Simulation summary

We ran rev-vdW-DF2//r²SCAN+rVV10 on the reaction GeH3CH3(g) → GeH2CH3* + H* (dissociative adsorption) at neighbouring atoms of two dimers in one row (bare Si and bare Si) on 2×1-reconstructed clean Si(001) (2.36 nm² cell) (remark: r2SCAN+rVV10 missed its lab check on barriers; other bonds change too; the product isn't quite the equation's) and found that its reverse barrier is 1.63 eV.